scandium vanadium oxide Sc2VO5 (P21/m)
functional: r²SCAN+U
remark: the magnetic order is undecided
maximum atomic magnetic moment μ_max: 0.77 Bohr magnetons
Js: 0.12 T
magnetic energy difference ΔE = E_other − EFM (lowest-energy other order): 0.0 meV per magnetic atom